an extra Ga atom in amorphous Ta2O5, Fermi level at mid-gap by DD-PBE0 on r2SCAN geometries (remark: not checked against measurements; a learned potential made the glass) → equilibrium charge state 3 e
GaAs (space group F-43m), Mn on Ga's site at the perfect screw dislocation, Burgers vector 1/2⟨110⟩, line along ⟨110⟩, core structure: glide set, reconstructed with a double period, one defect per 16.0 Å of line by HSE06 on r2SCAN geometries (remark: not checked against measurements) → lowest-formation-energy charge state in the dislocation core, E_F at midgap -1 e, equilibrium charge state q in the bulk for E_F = E_VBM + E_g/2 -1 e, ε(0/-1) − E_VBM,bulk at the core 0.32 eV, ε(0/-1) − E_VBM in the bulk 0.09 eV
single La impurity atom in a borosilicate glass of composition four B to 15 Si, midgap Fermi level by PBEsol on r2SCAN geometries (remark: not checked against measurements; the glass is a bond-switching model) → equilibrium charge state 1 e
an extra Co atom in hydrogenated amorphous silicon carbonitride (SiCN:H) with 21% H, Fermi level at mid-gap by PBEsol on r2SCAN geometries (remark: not checked against measurements; the glass is a bond-switching model; the guest binds to a flaw of the glass in some cells) → equilibrium charge state 0.00 e
silver interstitial in amorphous TiO₂, midgap Fermi level by r2SCAN+rVV10 on r2SCAN geometries (remark: not checked against measurements; a learned potential made the glass) → equilibrium charge state 1 e
Si (space group Fd3̄m), Zn dopant on the Si lattice site at the Shockley partial with 90° between its line and Burgers vector, Burgers vector 1/6⟨112⟩, line along ⟨110⟩, glide plane (111), core structure: glide set, with the double-period reconstruction, one defect per 15.4 Å of line by HSE06 on r2SCAN geometries (remark: not checked against measurements) → lowest-formation-energy charge state in the dislocation core, E_F at midgap 0.00 e, equilibrium charge state q in the bulk for E_F = E_VBM + E_g/2 -1 e, ε(0/-1) − E_VBM,bulk at the core 0.62 eV, ε(-1/-2) − E_VBM,bulk at the core 0.81 eV, ε(+1/0) − E_VBM in the bulk 0.04 eV, ε(0/-1) − E_VBM in the bulk 0.23 eV
iridium interstitial in amorphous GeS₂, midgap Fermi level by HSE06 on r2SCAN geometries (remark: not checked against measurements; a learned potential made the glass; no lower charge was tried; the guest binds to a flaw of the glass in some cells) → equilibrium charge state -1 e
excess Mn atom dissolved in porous OSG (SiCOH) at two methyl groups per three Si, midgap Fermi level by r2SCAN meta-GGA (remark: not checked against measurements; the glass is a bond-switching model; a higher charge may be more stable; no lower charge was tried) → equilibrium charge state 0.00 e
AlN (space group P6₃mc), sodium on the aluminum sublattice at a threading edge dislocation with b = 1/3⟨11-20⟩, Burgers vector 1/3⟨11-20⟩, line along [0001], glide plane (1-100), core structure: 4 ring, one defect per 10.0 Å of line by HSE06 on r2SCAN geometries (remark: not checked against measurements) → lowest-formation-energy charge state in the dislocation core, E_F at midgap -2 e, equilibrium charge state q in the bulk for E_F = E_VBM + E_g/2 -2 e, ε(0/-1) − E_VBM,bulk at the core 1.52 eV, ε(-1/-2) − E_VBM,bulk at the core 2.10 eV, ε(+1/-1) − E_VBM in the bulk 1.16 eV, ε(-1/-2) − E_VBM in the bulk 1.83 eV
added silver atom in amorphous SiO₂ with OH/Si = 1/6, midgap Fermi level by DD-PBE0 on r2SCAN geometries (remark: not checked against measurements; the glass is a bond-switching model) → equilibrium charge state 1 e
Ge (space group Fd-3m), Ag on Ge's site at the 90° Shockley partial, Burgers vector 1/6⟨112⟩, line along ⟨110⟩, glide plane (111), core structure: glide set, with the double-period reconstruction, one defect per 16.1 Å of line by HSE06 on r2SCAN geometries (remark: not checked against measurements; an electronic state is unsure) → lowest-formation-energy charge state in the dislocation core, E_F at midgap -1 e, equilibrium charge state q in the bulk for E_F = E_VBM + E_g/2 -1 e, ε(+1/0) − E_VBM in the bulk 0.10 eV, ε(0/-1) − E_VBM in the bulk 0.21 eV, ε(-1/-2) − E_VBM in the bulk 0.53 eV, ε(-2/-3) − E_VBM in the bulk 0.71 eV
Ir interstitial in hydrogenated amorphous silicon (a-Si:H, 10 at.% H), midgap Fermi level by PBEsol on r2SCAN geometries (remark: not checked against measurements; a learned potential made the glass; no lower charge was tried) → equilibrium charge state -1 e
nickel interstitial in amorphous Nb₂O₅, midgap Fermi level by r2SCAN+rVV10 on r2SCAN geometries (remark: not checked against measurements; a learned potential made the glass) → equilibrium charge state 2 e
titanium interstitial in amorphous HfO₂, midgap Fermi level by r2SCAN meta-GGA (remark: not checked against measurements; a learned potential made the glass) → equilibrium charge state 4 e
tungsten interstitial in amorphous Si₄O₅N₂, midgap Fermi level by r2SCAN+rVV10 on r2SCAN geometries (remark: not checked against measurements; a learned potential made the glass; no lower charge was tried) → equilibrium charge state 0.00 e
GaP (space group F-43m), interstitial Zn at the P core of the Lomer edge dislocation, Burgers vector 1/2⟨110⟩, line along ⟨110⟩, glide plane (001), core structure: 5/7 ring, one defect per 15.4 Å of line by HSE06 on r2SCAN geometries (remark: not checked against measurements; the crystal between the cell's cores is strongly sheared) → lowest-formation-energy charge state in the dislocation core, E_F at midgap 0.00 e, equilibrium charge state q in the bulk for E_F = E_VBM + E_g/2 2 e, ε(+2/0) − E_VBM,bulk at the core 0.42 eV, ε(0/-2) − E_VBM,bulk at the core 1.17 eV, ε(+2/0) − E_VBM in the bulk 1.26 eV
single Mo impurity atom in glassy SiOₓ with x = 1.75, midgap Fermi level by PBEsol on r2SCAN geometries (remark: not checked against measurements; the glass is a bond-switching model; no lower charge was tried) → equilibrium charge state 0.00 e
iridium interstitial in amorphous TiSi₂O₆, midgap Fermi level by PBEsol on r2SCAN geometries (remark: not checked against measurements; a learned potential made the glass) → equilibrium charge state 1 e
Ag_i in a-SiBCN:H (8% H), midgap Fermi level by DD-PBE0 on r2SCAN geometries (remark: not checked against measurements; the glass is a bond-switching model; no lower charge was tried; the guest binds to a flaw of the glass in some cells) → equilibrium charge state 1 e
C (space group Fd3̄m), N dopant on the C lattice site at the Shockley partial with 90° between its line and Burgers vector, Burgers vector 1/6⟨112⟩, line along ⟨110⟩, glide plane (111), core structure: glide set, with the double-period reconstruction, one defect per 10.1 Å of line by HSE06 on r2SCAN geometries (remark: not checked against measurements) → lowest-formation-energy charge state in the dislocation core, E_F at midgap 0.00 e, equilibrium charge state q in the bulk for E_F = E_VBM + E_g/2 1 e, ε(+1/0) − E_VBM,bulk at the core 1.63 eV, ε(0/-1) − E_VBM,bulk at the core 3.61 eV, ε(+1/0) − E_VBM in the bulk 3.43 eV, ε(0/-1) − E_VBM in the bulk 4.57 eV
Sb interstitial in hydrogenated amorphous silicon (a-Si:H, 10 at.% H), midgap Fermi level by r2SCAN meta-GGA (remark: not checked against measurements; a learned potential made the glass; no lower charge was tried; the cell was lower at charge 0, which isn't counted) → equilibrium charge state -1 e
CdTe (space group F4̄3m), H interstitial at the Cd-core 30° Shockley partial dislocation, Burgers vector 1/6⟨112⟩, line along ⟨110⟩, glide plane (111), core structure: glide set, unreconstructed, one defect per 18.5 Å of line by HSE06 on r2SCAN geometries (remark: not checked against measurements) → lowest-formation-energy charge state in the dislocation core, E_F at midgap -1 e, equilibrium charge state q in the bulk for E_F = E_VBM + E_g/2 1 e, ε(+1/-1) − E_VBM in the bulk 1.34 eV
AlSb (space group F4̄3m), Sb_Al substitutional defect at a 90° Shockley partial with Al core, Burgers vector 1/6⟨112⟩, line along ⟨110⟩, glide plane (111), core structure: glide set, with the double-period reconstruction, one defect per 17.5 Å of line by HSE06 on r2SCAN geometries (remark: not checked against measurements) → lowest-formation-energy charge state in the dislocation core, E_F at midgap 1 e, equilibrium charge state q in the bulk for E_F = E_VBM + E_g/2 1 e, ε(+2/+1) − E_VBM in the bulk 0.52 eV, ε(+1/0) − E_VBM in the bulk 0.91 eV, ε(0/-2) − E_VBM in the bulk 1.73 eV
an extra Ag atom in amorphous Si2N2O, Fermi level at mid-gap by r2SCAN meta-GGA (remark: not checked against measurements; a learned potential made the glass; the guest binds to a flaw of the glass in some cells) → equilibrium charge state 1 e